DFT results

HSE06 ΔSCF on r²SCAN+rVV10 geometries predicts that a surface C atom (bonded to 3 H, and to O of the adsorbate; 0.9 Å above the adsorbate-free surface's top heavy atom) beside reacted O2 (turned into CH3O2 (with CH3 from the slab, on Si)) on α-cristobalite SiO2(101) with 4.9 Si-CH3 per nm² (coverage 0.61 per nm²) (remark: its lab check passed, but had no case like this; other products may be lower) has a core-level C 1s binding energy (from the vacuum level of the adsorbate-free surface, calibrated to one measured line) of 291.55 eV. PBEsol ΔSCF on r²SCAN+rVV10 geometries gives a C atom (bonded to 3 H and Hf) of intact adsorbed Hf(MeCp)2Me(OMe) on hydroxylated monoclinic HfO₂ (1̄11) facet with 2.3 terminal OH and 2.3 μ-OH groups per nm² (at a coverage of 0.76/nm²) (remark: its lab check passed, but had no case like this) a core-level C 1s binding energy (from the vacuum level of the adsorbate-free surface, calibrated to one measured line) of 287.74 eV. PBEsol ΔSCF on r²SCAN+rVV10 geometries predicts that a C atom (bonded to 2 H, C and I) of intact adsorbed EtI on O(2×2)/Ru(0001) surface with hcp-site O at 1/4 ML coverage (at a coverage of 0.99/nm²) (remark: its lab check passed, but had no case like this) has a core-level C 1s binding energy (from the Fermi level, calibrated to one measured line) of 284.50 eV.